Simulation summary

## P at the symmetric (10-11)[1-210] tilt GB in Ru (hcp), 1.52 solute atoms/nm²
r2SCAN meta-GGA results
remark: this method missed its lab check
lowest segregation energy E_seg,min with respect to the most stable solute site in bulk Ru (negative if bound): -1.13 eV